{"compound": "Sn4GeTe5", "space_group": "I4", "method": "LDA", "electron effective mass [m_0]": 0.17}
{"compound": "ZnCd7S2Se4Te2", "space_group": "Imm2", "method": "r2SCAN", "electron effective mass [m_0]": 0.10}
{"compound": "Al2Se2Te", "space_group": "I4_1md", "method": "HSE06", "electron effective mass [m_0]": 0.41}
{"compound": "YGaSe2", "space_group": "R-3m", "method": "GLLB-SC", "electron effective mass [m_0]": 0.59}
{"compound": "CrAsTe", "space_group": "Pca2_1", "method": "PBEsol", "electron effective mass [m_0]": 0.35}
{"compound": "Ra2PbTeO6", "space_group": "Fm-3m", "method": "MS-B86bl", "electron effective mass [m_0]": 0.36}
{"compound": "Mg2SnSiAs4", "space_group": "I-4", "method": "LDA (VWN)", "electron effective mass [m_0]": 0.08}
{"compound": "Cs2CuMnI5Cl", "space_group": "Fmm2", "method": "r2SCAN", "electron effective mass [m_0]": 0.81}
{"compound": "Li2CdSiTe3Se", "space_group": "Cm", "method": "PBEsol", "remark": "doubtful", "electron effective mass [m_0]": 0.23}
{"compound": "AlCl3", "space_group": "R-3", "system": "sheet, 3 layers", "method": "HSE06+D3", "electron effective mass [m_0]": 1.31}
{"compound": "Rb2KTa2NbO9", "space_group": "P3m1", "method": "r2SCAN", "electron effective mass [m_0]": 0.66}
{"compound": "InGaAl4SbAs5", "space_group": "Cm", "method": "GAM", "remark": "doubtful: the gap is so narrow that the bands may be inverted", "electron effective mass [m_0]": 0.04}
{"compound": "HfSSe", "space_group": "C2/c", "method": "r2SCAN+D3(BJ)", "remark": "doubtful", "electron effective mass [m_0]": 0.55}
{"compound": "Ca2MgTe2S", "space_group": "Immm", "method": "r2SCAN", "remark": "doubtful", "electron effective mass [m_0]": 0.41}
{"compound": "Li2RaSnSe4", "space_group": "I-42m", "method": "HSE06", "electron effective mass [m_0]": 0.45}
{"compound": "Cs2LiSb", "space_group": "Cmcm", "method": "SG4", "electron effective mass [m_0]": 0.18}